DFT results

crystal, symmetry, system, theory, remark, result
monoclinic HfO2, No. 14, "(Va_O–F_O) defect complex, charge 0, spin 1/2, on the O site with 4 Hf at a mean 2.20 Å and the O site with 3 Hf at a mean 2.08 Å, about C1 symmetry, nucleus: Hf with 6 O at 2.03 to 2.28 Å, 3.28 Å from the atom with the most spin", PBEsol on HSE06 geometries, -, Voronoi spin population of the atom 0.081 electrons
Al(CH3) adsorbed on the Rh (211) facet, -, -, rev-vdW-DF2, this method missed its lab check, "reaction energy of formation from solid aluminum, gaseous CH4 and gaseous H2 -2.00 eV"
clean Cu(111), -, "reaction MoCl4* → MoCl3* + Cl* (further dissociation; following MoCl5 → MoCl4* + Cl*; the grafted Mo is bonded to three Cu of the surface), A = 0.88 nm² per surface cell", r2SCAN+rVV10, not checked against measurements, energy of reaction 0.54 eV
GeAsSe, Pnna, interstitial Fe, DD-RSH-CAM, the guest may have taken a host atom's site; this charge state isn't settled, "nearest-neighbour Fe–Ge distance, charge state -2 2.52 Å"
amorphous InGaZnO4 of low density (5.24 g/cm³), -, "Zn atom (bonded to 4 O at 1.91 to 2.02 Å) (the higher in coupling of 2 such), defect-free, quenched sample 7", LAK on r2SCAN geometries, such values missed their lab check; a learned potential made the glass, C_Q (e²qQ/h) of ⁶⁷Zn 15.4 MHz
rutile SnO2, No. 136, "(Va_O–N_O) defect complex, net charge +1 e", r2SCAN meta-GGA, "such values missed their lab check, which had only other elements", "mean initial-state Sn 3d binding energy shift of 2 atoms at 1.7 Å from the defect centre, relative to the pristine crystal 0.48 eV; Sn 3d initial-state CLS (binding-energy scale, perfect-crystal reference) of one atom at a distance of 3.4 Å from the defect centre 0.21 eV; Sn 3d initial-state CLS (binding-energy scale, perfect-crystal reference) of one atom at a distance of 3.6 Å from the defect centre 0.91 eV; mean initial-state Sn 3d binding energy shift of 2 atoms at 4.6 Å from the defect centre, relative to the pristine crystal 0.48 eV"
rocksalt TiC, No. 225, point defect Ga_Ti, DFT (PBEsol), not checked against measurements, "defect relaxation volume 1.5 Å^3; biaxial strain coefficient of the formation energy, (001) plane, tensile strain positive -39 meV/%; strain derivative of the defect formation energy under uniaxial tension along [100] -16 meV/%"
the gas-phase addition MoOCl4 + BH3 → MoH(BH2O)Cl4, -, -, PBE0-D3(BJ)//ωB97X-D3(BJ), not checked against measurements; one step's saddle wasn't found in DFT, "ΔH_TS (298 K, singlet, step 1 of 2, vs. separated reactants) -1.0 kJ mol⁻¹"
amorphous oxide with a metal composition of In:Ga:Zn = 4:2:3, -, "O atom (neighbours In at 2.12 Å (which has 5 O), In at 2.16 Å (4 O), In at 2.22 Å (6 O), In at 2.47 Å (6 O); 2.79 Å from the defect) at an O vacancy (charge +1; the missing O was bonded to 3 In and 1 Zn; nearest metals Zn at 2.0 Å, In at 2.1 Å, In at 2.6 Å, In at 3.1 Å and Zn at 3.6 Å)", LAK on r2SCAN geometries, not checked against measurements; a learned potential made the glass; it may ionize in a larger cell; this form is never the stable one in HSE06, isotropic ¹⁷O hyperfine constant a_iso -114 MHz; ¹⁷O HFC tensor principal value of least magnitude -101 MHz; intermediate-magnitude principal value of the ¹⁷O hyperfine tensor -102 MHz; principal ¹⁷O HFCC (largest in magnitude) -138 MHz
hydrogen-terminated silicon (110) with one Si-H bond per top-layer atom, -, "etch step (*Si)(*SiH)2SiH + HF(g) → (*Si)(*SiH)2SiF + H2(g) (HF replacing H), simulation cell of 1.25 nm²", HSE06-D3(BJ)//r2SCAN+rVV10, r2SCAN+rVV10 missed its lab check on barriers, ΔE‡ relative to the adsorbed reactants 1.50 eV; relative TS energy (separated reactants = 0) 1.38 eV; reverse activation barrier with respect to the adsorbed final state 2.25 eV
"NiSi(010) (clean surface, Pnma indexing, b = shortest axis)", -, "O atom (bonded to 2 Si of the surface) of reacted O3 (split into O (on Si) and 2 × O (on Ni and Si)), θ = 0.89 nm⁻²", r2SCAN+rVV10, "the thin slab distorts; the surface is metastable, as it has a lower form; other products may be lower", d_min(O_ads–Si_surf) 1.69 Å; longest adsorbate–surface O–Si bond 1.70 Å; vertical offset Δz from the highest non-H atom of the pre-adsorption surface 1.2 Å
α-quartz SiO2, No. 154, "point defect Ga_Si, charge 0, spin 1/2, about C1 symmetry, nucleus: Si with 4 O at 1.60 to 1.63 Å, 3.53 Å from the atom with the most spin", HSE06 hybrid DFT, "HSE06, which gave the structure, may spread the hole too far; the isotropic part lacks core polarization", ²⁹Si Fermi contact term 2.72 MHz; axial spin-dipolar term b of the ²⁹Si A-tensor (A∥ = a_iso + 2b) -0.42 MHz